First-principles data

monoclinic Ba2MgO2Cl2 [C2/m] was studied in r2SCAN+D3(BJ)-ATM, where its mean electronic dielectric constant ε_∞ equals 3.265 and its long-wavelength index of refraction (isotropic average) equals 1.807.